{"formula": "vapor-phase conversion of SiH3N(CH3)2 and CF3 into SiH3N(CH2)(CH3) and CHF3 by an abstraction mechanism", "xc": "transition-state theory with Eckart tunneling on PBE0-D3(BJ)//ωB97X-D3(BJ)", "log10 k at 100 °C (high-pressure limit, k in cm³ molecule⁻¹ s⁻¹)": -14.5, "log10 k at 200 °C (high-pressure limit, k in cm³ molecule⁻¹ s⁻¹)": -14.3, "log10 k at 300 °C (high-pressure limit, k in cm³ molecule⁻¹ s⁻¹)": -14.2, "log10 k at 400 °C (high-pressure limit, k in cm³ molecule⁻¹ s⁻¹)": -14.1}
{"formula": "gas-phase oxidative addition Ru(Me-amd)2(CO) + CH4 → RuH(Me-amd)2(CH3)(CO)", "case": "Me-amd: N,N'-dimethylacetamidinate", "xc": "ωB97X-D3(BJ)", "remark": "a species has a lower, rearranged form; the path may end in a higher isomer of the product", "Hirshfeld charge of the ruthenium atom in the product [e]": 0.48}
{"formula": "NiCp(NO) adsorbed on Ni/Si-terminated NiSi(111) precovered with 7.8 Ni per nm²", "case": "lateral cell area: 1.16 nm²", "xc": "optB88-vdW//rev-vdW-DF2", "remark": "the same calculation in rev-vdW-DF2 missed its lab check on clean surfaces; it binds differently on the clean surface", "ΔE_ads relative to the clean surface (positive = weaker adsorption) [eV]": -0.36}
{"formula": "a-Al2O3 with OH coverage of 7.2 nm⁻²", "case": "Si atom (in a molecule with no bond to the surface; bonded to 3 H and N; one of 3 alike) of intact adsorbed trisilylamine, adsorbed at an areal density of 0.90/nm²", "xc": "HSE06 ΔSCF on r²SCAN+rVV10 geometries", "remark": "not checked against measurements; one small patch, and a learned potential made the glass; the surface is metastable, as it has a lower form", "ΔE_B(Si 2p3/2) relative to gaseous SiH3(NSi2H6) (reference Si bound to 3 H and N) [eV]": -1.29}
{"formula": "amorphous ternary oxide containing indium and gallium in a mole ratio of 1 to 5", "case": "11 O atoms (those within 4 Å of the defect) at an O vacancy holding one H (charge +1; as H on metal; the missing O was bonded to 1 In and 2 Ga; nearest metals Ga at 1.8 Å, In at 2.3 Å, Ga at 3.0 Å, Ga at 3.6 Å and Ga at 3.7 Å)", "xc": "DFT-r2SCAN", "remark": "not checked against measurements; a learned potential made the glass; includes a lasting rearrangement of the glass; without the cell's charged background, about 0.2 eV higher per unit of positive charge", "initial-state contribution to the mean oxygen 1s binding-energy shift from the same atoms in the absence of the defect [eV]": -0.07}
{"formula": "amorphous ternary oxide containing indium and zinc in a mole ratio of 1 to 3", "case": "O atom (bonded to 4 Zn; 2.80 Å from the defect) at an O vacancy holding one H (charge +1; as H on metal; the missing O was bonded to 1 In and 3 Zn; nearest metals Zn at 1.8 Å, Zn at 2.0 Å, In at 2.4 Å, Zn at 2.5 Å and Zn at 3.0 Å)", "xc": "DFT-r2SCAN", "remark": "not checked against measurements; a learned potential made the glass; without the cell's charged background, about 0.2 eV higher per unit of positive charge; with the core hole its sign may differ", "initial-state O 1s core-level binding energy shift relative to the O average in the defect-free film [eV]": -0.18, "change in the atom's initial-state O 1s binding energy on introducing the defect [eV]": 0.19}
{"formula": "a single Au adatom on monolayer 1T-PtS2", "xc": "r²SCAN+rVV10", "remark": "may depend on the cell and k-mesh", "nearest-neighbor S distance at the lowest-energy site [angstrom]": 2.56, "adsorption height at the most stable site, measured from the clean surface's topmost atom [angstrom]": 1.68, "QTAIM (Bader) charge at the minimum-energy site [e]": 0.15, "size of the adatom's Hirshfeld spin moment at its lowest-energy binding site [Bohr magnetons]": 0.15}
{"formula": "SiBrCl adsorbed on tetragonal MoSi2(110) with mixed Mo/Si termination", "xc": "rev-vdW-DF2", "remark": "some starts fell apart, so it may be short-lived", "nearest-neighbor distance from adsorbate Si to surface Si [angstrom]": 2.27, "shortest interfacial Si–Mo bond, adsorbate Si to surface Mo [angstrom]": 2.96, "shortest interfacial Br–Mo bond, adsorbate Br to surface Mo [angstrom]": 2.77, "adsorbate Cl–Si bond length [angstrom]": 2.10, "adsorbate Si–Br bond length [angstrom]": 2.41}
{"formula": "pseudomorphic Al0.25Ga0.75N layer on a GaN(0001) substrate", "case": "N atom (bonded to 4 Ga at 1.94 to 1.96 Å; 3.2 Å from the defect's centre; 4.2 Å into the GaN from the interface at the Ga face (0001) of GaN) at an N vacancy (charge 0; spin moment 1 μB; 4.2 Å into the GaN from the interface at the Ga face (0001) of GaN) in a stack", "xc": "r²SCAN ΔSCF on HSE06 geometries", "remark": "atoms' shifts narrowly missed their lab check; one small model of the interface; the alloy is an ordered stand-in; the mean of any spin-split line", "E_B(N 1s, with defect) − E_B(N 1s, same atom without defect) [eV]": -0.14}
{"formula": "Ta replacing Cu at the (112)[1-10] STGB in θ-CuAl2", "case": "one impurity atom per 0.83 nm²", "xc": "DFT-r2SCAN", "remark": "not checked against measurements", "solute binding energy at the most stable site relative to a substitutional site in bulk CuAl2, negative if bound [eV]": -1.58}
{"formula": "Ni solute at the Σ9 (221)[1-10] STGB in fcc Rh", "case": "taking the place of rhodium atoms, 2.31 solute atoms per square nanometre", "xc": "PBEsol + Landauer transport", "remark": "the same calculation in r2SCAN missed its lab check on pure metals' clean boundaries; what a magnetic solute adds depends strongly on the functional; the functionals differ on the solute's moment; may not be converged; its magnetic state is unsure", "RA of the spin-up channel alone [fΩ m²]": 0.899, "spin-down areal resistance [fΩ m²]": 0.899}
{"formula": "CoSi", "sg": "P2_13", "case": "freestanding 3.07-nm-thick (100)-oriented thin film, 56 atomic layers, both surfaces Co/Si-terminated and cut 1.32 Å above the next Co/Si plane, T = 300 K, transport along the lower-conductivity in-plane <100> direction", "xc": "DFT-r2SCAN", "remark": "not checked against measurements; magnetic here, unlike the bulk, perhaps spuriously; functionals differ widely on its moments", "G_ball/W [G₀/nm]": 4.79, "ballistic conductance per unit cross-sectional area [×10¹⁵ S/m²]": 0.121, "conductance per unit cross section relative to bulk in the ballistic limit": 1.84, "fraction of bulk conductivity at the same constant scattering time": 1.77, "majority-spin fraction of the ballistic conductance [%]": 40}
{"formula": "cassiterite (SnO2)", "case": "N atom occupying an O lattice site (NO), neutral charge state with 1 unpaired electron", "xc": "PBEsol (partly with r²SCAN force constants) + T-matrix", "remark": "not checked against measurements; leaves out scattering by the defect's spin or reorientation", "frequency of the lowest phonon-scattering resonance, sharp or broad, determined from scattering phase shifts [THz]": 6.9}
{"formula": "reaction Ti(N(CH3)2)2Cl2* → Ti(N(CH3)2)Cl2* + N(CH3)2* on Al-terminated Al3Ti(110) precovered with 2.9 CH3CH(CH2)CH3 per nm²", "case": "lateral cell area: 1.4 nm²", "xc": "harmonic transition-state theory on RPBE//rev-vdW-DF2", "remark": "the layer rearranges into a higher form than its reference, and a lower one may exist; the search may have missed a lower arrangement of the layer; may be too fast, as any rise to the separated fragments isn't counted; the reactant is unbound in this method, so this means little", "decadic logarithm of the forward rate coefficient in s⁻¹ at 200 °C": 7.1, "decadic logarithm of the forward rate coefficient in s⁻¹ at 300 °C": 8.3, "decadic logarithm of the forward rate coefficient in s⁻¹ at 400 °C": 9.1}
{"formula": "single Co adatom on one pseudomorphic layer of Pt grown on Ir(111)", "xc": "transition-state theory on RPBE with r²SCAN+rVV10's prefactor", "remark": "not checked against measurements; the added element's arrangement is assumed", "k_hop per path along the easiest direction (T = 25 °C) [s⁻¹]": 1e+10, "k_hop per path along the easiest direction (T = 100 °C) [s⁻¹]": 2.6e+10}
{"formula": "an O vacancy near the interface of amorphous HfO2 on amorphous In2O3", "case": "5.4 Å into the amorphous HfO2 from interface 1, at a site bonded to 2 Hf", "xc": "DFT-HSE06", "remark": "one site in one model; one charge is only metastable; this method missed its lab check", "(+1/0) charge transition level above the VBM of amorphous In2O3 [eV]": 2.97, "thermodynamic transition level (+1/0), energy below the conduction band minimum of amorphous In2O3 [eV]": -0.94, "(+1/0) charge transition level above the VBM of amorphous HfO2 [eV]": 3.23, "thermodynamic transition level (+1/0), energy below the conduction band minimum of amorphous HfO2 [eV]": 2.32}